Within harmonic transition-state theory on r2SCAN+rVV10//rev-vdW-DF2, the reaction BHOC(CH3)(CHC(CH3)(O))* → acac* + BH* on Ir(111) (acac: acetylacetonate) (remark: the same calculation in rev-vdW-DF2 missed its lab check on barriers) is found to have a decadic logarithm of the forward rate coefficient in s⁻¹ at 200 °C of 6.1, a decadic logarithm of the forward rate coefficient in s⁻¹ at 300 °C of 7.3, a decadic logarithm of the forward rate coefficient in s⁻¹ at 400 °C of 8.1 and a log10 of the backward rate constant in site⁻¹ s⁻¹ at 300 °C and unit coverages of 6.7.
An O atom (bonded to 1 Ga and 3 Zn; 3.36 Å from the defect) at interstitial H (charge -1; as H on metal; nearest metals Zn at 1.7 Å, Zn at 1.8 Å, Zn at 2.2 Å, Zn at 2.7 Å and Zn at 2.9 Å) in amorphous oxide with a metal composition of In:Ga:Zn = 1:1:4 was studied in LAK on r2SCAN geometries (remark: such values missed their lab check; a learned potential made the glass; usually not the lowest form at this charge), where its ¹⁷O quadrupole coupling constant (C_Q) equals 2.57 MHz.
The reaction O-H* + O-HfCl3* → (O)2HfCl2* + HCl (later ligand exchange; following O-H* + HfCl4 → O-HfCl3* + HCl; the grafted Hf is bonded to two O and one OH of the surface; one surface proton has also moved) on hydroxylated monoclinic HfO2(001), with 7.6 bridging OH per nm² (1.06 nm² cell) was studied in transition-state theory on rev-vdW-DF2//r2SCAN+rVV10 (remark: r2SCAN+rVV10 missed its lab check on barriers; may be largely strain; the products lie above the transition state; the saddle may be that of another motion), where its log10(k/s⁻¹) at 100 °C equals -3.3, its log10(k/s⁻¹) at 200 °C equals 0.3, its log10(k/s⁻¹) at 300 °C equals 2.7 and its log10(k/s⁻¹) at 400 °C equals 4.3.
the gas-phase dissociative ionization e⁻ + SiH3(nBu) → SiH2(nBu)⁺ + H + 2 e⁻ was studied in B2GP-PLYP-D3(BJ)//ωB97X-D3(BJ) (remark: not checked against measurements), where its thermodynamic threshold (T = 0 K) equals 10.49 eV.
[Co(NO$_{2}$)(H$_{2}$O)$_{4}$]⁺(aq) (octahedral, quartet, ligand bound by 2 O; ligand, in any protonation state: nitrite) was studied in B3LYP-D4/C-PCM with 12 explicit outer waters, where its mean Co–O_ligand bond distance equals 2.210 Å, its d$_{avg}$(Co–OH₂) equals 2.102 Å, its number of solute–outer water hydrogen bonds with the solute as donor equals 8 and its number of HOH···solute hydrogen bonds from the outer waters equals 3.
an isolated system of one neutral silicon atom and one neutral barium atom (lowest-energy state found, with respect to the isolated atoms) was studied in scalar-relativistic LDA (remark: not checked against measurements), where its interatomic potential energy U(r) at r = 2 Å equals 0.752 eV, its interatomic potential energy U(r) at r = 2.2 Å equals -0.924 eV and its interatomic potential energy U(r) at r = 2.4 Å equals -1.561 eV.
a regular O atom near the interface of amorphous HfO2 on amorphous In2O3 (1.3 Å into the amorphous In2O3 from interface 1, total charge +1, reaction: O-H → H on another O, sought towards the channel's middle) was studied in HSE06 + transition-state theory with a kT/h prefactor (remark: one path at one site in one model; not checked against measurements), where its log10 of the backward rate constant in s⁻¹, including ZPE correction, at 125 °C equals 7.8 and its log10 of the backward rate constant in s⁻¹, including ZPE correction, at 400 °C equals 10.1.
The band of the rock of SiH2 bonded to two Si (the lower in wavenumber of 2 such; one mode per cell) at the reacting site before the step H* + H* → H2(g) (with one atom from each of two neighbouring top atoms that aren't dimerised (SiH-H and SiH-H); each site atom also has an outer H) on Si(001)-(2×1):H surface (cell area 2.4 nm²) was studied in rev-vdW-DF2 (remark: not checked against measurements; less sure, as it couples to atoms that were held), where its IR band intensity per simulation cell (electric field along the surface normal) equals 0.0 km/mol.